Calculated properties

Q: What does r2SCAN-D4//ωB97X-D3(BJ) give for the gas-phase dissociation Ru(OH)3 → Ru(OH)2 + OH (remark: not checked against measurements)?
A: The bond dissociation energy at 0 K is 3.20 eV.

Q: What does r2SCAN-D4//ωB97X-D3(BJ) give for the gas-phase dissociation TiF2(NMe2) → TiF2 + NMe2 (remark: not checked against measurements)?
A: The bond dissociation energy at 0 K is 3.66 eV.

Q: What does PBE0-D3(BJ)//ωB97X-D3(BJ) give for the gas-phase dissociation MoCl(NMe2) → MoCl + NMe2 (remark: not checked against measurements)?
A: The bond dissociation energy at 0 K is 2.92 eV.

Q: What does ωB97M-V//ωB97X-D3(BJ) give for the dissociation of GeCl₂(CO) into GeCl(CO) and Cl in the gas phase (remark: not checked against measurements)?
A: The bond dissociation energy at 0 K is 3.86 eV.

Q: What does PBE0-D3(BJ)//ωB97X-D3(BJ) give for the dissociation of NbO₂ into NbO and O in the gas phase (remark: not checked against measurements)?
A: The bond dissociation energy at 0 K is 6.27 eV.

Task: estimate the ωB97M-V//ωB97X-D3(BJ) result for the gas-phase dissociation TaEtCl → TaEt + Cl (remark: not checked against measurements; a ground state's spin is unsure).
Answer: bond dissociation energy at 0 K 5.19 eV

Task: estimate the PBE0-D3(BJ)//ωB97X-D3(BJ) result for the dissociation of AlBr₂ into AlBr and Br in the gas phase (remark: not checked against measurements).
Answer: bond dissociation energy at 0 K 2.50 eV

Q: What does CCSD(T)//ωB97X-D3(BJ) give for the dissociation of H₂CN into HCN and H in the gas phase (parent molecule: methaniminyl radical) (remark: not checked against measurements)?
A: The bond dissociation energy at 0 K is 1.07 eV.

Task: estimate the PBE0-D3(BJ)//ωB97X-D3(BJ) result for the gas-phase dimer dissociation [CuBr]2 → 2 CuBr (remark: not checked against measurements).
Answer: bond dissociation energy at 0 K 2.29 eV

Q: What does ωB97M-V//ωB97X-D3(BJ) give for the gas-phase dissociation AsH2(SMe) → AsH(SMe) + H (remark: not checked against measurements)?
A: The bond dissociation energy at 0 K is 2.84 eV.

Task: estimate the PBE0-D3(BJ)//ωB97X-D3(BJ) result for the dissociation of InFBr into InF and Br in the gas phase (remark: not checked against measurements).
Answer: bond dissociation energy at 0 K 1.37 eV

Q: What does r2SCAN-D4//ωB97X-D3(BJ) give for the gas-phase dissociation Cu(C2H4) → Cu + C2H4 (remark: not checked against measurements)?
A: The bond dissociation energy at 0 K is 0.46 eV.

Task: estimate the PBE0-D3(BJ)//ωB97X-D3(BJ) result for the Pt–H bond in gas-phase PtH (remark: not checked against measurements; a ground state's spin is unsure).
Answer: bond dissociation energy at 0 K 3.38 eV

Q: What does ωB97M-V//ωB97X-D3(BJ) give for the dissociation of CHBrI into CBrI and H in the gas phase (remark: not checked against measurements)?
A: The bond dissociation energy at 0 K is 3.83 eV.

Task: estimate the ωB97M-V//ωB97X-D3(BJ) result for the gas-phase dissociation InMe(NH2)2 → InMe(NH2) + NH2 (remark: not checked against measurements).
Answer: bond dissociation energy at 0 K 3.18 eV

Q: What does r2SCAN-D4//ωB97X-D3(BJ) give for the gas-phase dissociation SnCl2(NHMe2) → SnCl2 + HNMe2 (remark: not checked against measurements)?
A: The bond dissociation energy at 0 K is 1.18 eV.

Task: estimate the B2GP-PLYP-D3(BJ)//ωB97X-D3(BJ) result for the gas-phase dissociation SiF3(NHMe) → SiF3 + NHMe (remark: not checked against measurements).
Answer: bond dissociation energy at 0 K 4.76 eV

Task: estimate the ωB97M-V//ωB97X-D3(BJ) result for the gas-phase dissociation Hf(MeCp)Me(OMe) → Hf(MeCp)Me + OCH3 (remark: not checked against measurements; spin-contaminated).
Answer: bond dissociation energy at 0 K 5.16 eV

Task: estimate the ωB97M-V//ωB97X-D3(BJ) result for the gas-phase dissociation Ta(NtBu)(OH)2 → Ta(NtBu)(OH) + OH (remark: not checked against measurements; spin-contaminated).
Answer: bond dissociation energy at 0 K 5.46 eV

Task: estimate the PBE0-D3(BJ)//ωB97X-D3(BJ) result for the gas-phase dissociation PdH2 → PdH + H (remark: not checked against measurements; a species has a lower, rearranged form).
Answer: bond dissociation energy at 0 K 1.12 eV

Task: estimate the PBE0-D3(BJ)//ωB97X-D3(BJ) result for the dissociation of MoH₂F₃ into MoH₂F₂ and F in the gas phase (remark: not checked against measurements; a ground state's spin is unsure).
Answer: bond dissociation energy at 0 K 4.28 eV

Task: estimate the B2GP-PLYP-D3(BJ)//ωB97X-D3(BJ) result for the dissociation of WS₃ into WS₂ and S in the gas phase (remark: not checked against measurements; a ground state's spin is unsure).
Answer: bond dissociation energy at 0 K 5.15 eV

Task: estimate the B2GP-PLYP-D3(BJ)//ωB97X-D3(BJ) result for the Sr–I bond in gas-phase SrI (remark: not checked against measurements; the neutral has a lower form).
Answer: bond dissociation energy at 0 K 3.06 eV

Q: What does ωB97M-V//ωB97X-D3(BJ) give for the gas-phase dissociation SiF4(PMe3) → SiF3(PMe3) + F (remark: not checked against measurements)?
A: The bond dissociation energy at 0 K is 6.60 eV.